Crystal  Space group  Case  Theory  Remark  Result  experiment
HgTeSe2  C2/m  -  r2SCAN+rVV10  -  calculated Eg 0.56 eV  -
Cd2TeSe  P-4m2  -  r2SCAN  -  ρ 5.62 g/cm³; decomposition energy (negative if stable) 15 meV atom⁻¹; cohesive energy per atom 2.39 eV/atom  -
Pd5Se8(111)  F-43m, #216  -  RPBE  -  hydrogen adsorption energy calculated with the RPBE functional 0.041 eV; energy of adsorption of CO (GGA-RPBE) -0.94 eV; RPBE adsorption energy of H relative to that of CO 0.98 eV  -
SrCaP2  P-62m  -  r2SCAN  -  volume 26.2 A^3/atom  -
Ta3Al2C  P4_132, #213  -  r2SCAN  -  ΔEf -0.53 eV/atom  -
Gd3MgO(110)  Pm-3m, #221  -  r2SCAN  -  surface formation energy 0.99 J m⁻²  -
Cs2AgTaSe4(001)  Fddd, #70  -  r2SCAN  -  surface formation energy 0.11 J m⁻²  -
L12 LaSn3  Pm-3m  (111) surface, slab: large  r2SCAN  -  meta-GGA (r2SCAN) adsorption energy for *O -0.145 eV  -
HgSb2  P-3m1, #164  -  r2SCAN  -  B0 26 GPa  -
Ca2TiWO6(100)  P2_1/c, #14  -  r2SCAN+U+rVV10  -  surface formation energy 1.64 J m⁻²  -
GeSi7  P-43m  -  r2SCANh  -  ΔEf 0.00 eV/atom  -
La2O2(SO4)  C2/c, #15  -  r2SCAN+rVV10  -  B0 117 GPa  -
2H-ZnSe  -  -  DD-r2SCANH with spin-orbit coupling  -  calculated Eg 2.75 eV  band gap = 2.8 eV (wurtzite)
Tm2InTe  Cmcm, #63  -  r2SCAN+rVV10  -  shear modulus G 39 GPa; Young's modulus 98 GPa  -
CuCdAlS3(100)  Cm, #8  -  r2SCAN  may be polar  surface formation energy 0.61 J m⁻²  -
Te2SeO7  Pmn2_1, #31  -  r2SCAN+rVV10  -  ρ 4.92 g/cm³; decomposition energy (negative if stable) 44 meV atom⁻¹; cohesive energy per atom 3.68 eV/atom  density = 4.85 g/cm³ (X-ray diffraction)
Mo4N3  Imm2, #44  interstitial hydrogen atom  r2SCAN  -  difference in total cell magnetic moment (with minus without one interstitial H atom) 0.00 μ_B  -
Cu2HgSiTe3S  Cm, #8  -  r2SCAN  -  shear modulus G 24 GPa; Young's modulus 64 GPa  -
Zn2SeS  I-42d, #122  -  r2SCAN  -  ρ 4.76 g/cm³; decomposition energy (negative if stable) 6 meV atom⁻¹; cohesive energy per atom 3.01 eV/atom  -
Hf2Ge  I4/mcm, #140  -  r2SCAN+rVV10  -  B0 144 GPa  -
Mg2HgSe3  I-4m2, #119  -  r2SCAN+rVV10  -  donor level depth EC − ED (hydrogenic model) 21.6 meV; orbit radius of a donor electron in the hydrogenic model 31.6 Å; total (electronic + ionic) dielectric constant ε0 for screening of a point charge 10.7  -
BaPtSi3  I4mm  (112) surface  r2SCAN  -  surface formation energy 0.85 J m⁻²  -
Ti3PtN  Cmcm  -  r2SCAN  -  magnetic moment per atom 0.00 Bohr magnetons per atom  -
HgCd4S5  R3m, #160  interstitial nitrogen atom  r2SCAN+rVV10  -  N–host binding energy for a single guest atom -3.27 eV; ΔV on adding one N atom 8.4 Å^3; difference in total cell magnetic moment (with minus without one interstitial N atom) 1 μ_B  -